Au4 Cu3 Ni1 (Pmmm, No. 47)
functional: r2SCAN
mean Bader charge (Ni): 0.30 e
mean Bader charge (Cu): 0.38 e
mean Bader charge (Au): -0.36 e

Ca2Ir3O8 (C2/m)
functional: r2SCAN
elastic constant (C46): -1.6 GPa

C8H28Cu2N12O6S6 (P-1, No. 2)
functional: r2SCAN+rVV10
nearest neighbours (O–H): 0.97 Å
nearest neighbours (N–H): 1.01 Å
nearest neighbours (C–O): 1.24 Å
nearest neighbours (C–N): 1.32 Å
nearest neighbours (C–S): 1.73 Å
nearest neighbours (Cu–S): 2.29 Å

Ba5Al2Se8 (Cmce)
functional: HSE06
calculated band gap: 3.16 eV

Ag2 F8 Ga1 Sr1 (P2/m, No. 10)
functional: r2SCAN with spin–orbit coupling
orbital moments (spins along b, Ag): 0.040 μB
orbital moments (spins along [0.07 0 1], Ag): 0.054 μB

Co1 F6 K2 (Fm-3m, No. 225)
functional: r2SCAN+U
Curie Weiss temperature: -0.75 K

At1 Cl3 Nb1 (Immm, No. 71)
functional: r2SCAN+rVV10
hole mass (along a): 2.6 m_e

Cr(Se2O5)(HSeO3) (P21/c)
functional: r2SCAN+U
quadrupole coupling size (H): 0.195 MHz
highest NQR line (H): 0.155 MHz

Cr3PtB3 (Cmcm)
functional: r2SCAN
mean Bader basin volume (Cr): 9.6 Å³
mean Bader basin volume (Pt): 17.6 Å³
mean Bader basin volume (B): 8.5 Å³

NbMnRuAl (F-43m)
functional: r2SCAN
colour CIELAB (L*): 78
colour CIELAB (a*): -3
colour CIELAB (b*): 5
colour CIELAB (C*): 6

Cm2Ni2Cu (Immm, No. 71)
functional: r2SCAN
quadrupole coupling size (Cu): 30.3 MHz
highest NQR line (Cu): 17.3 MHz

Cr2 Zr1 (Cmcm, No. 63)
functional: r2SCAN
mean Bader charge (Zr): 1.12 e
mean Bader charge (Cr): -0.56 e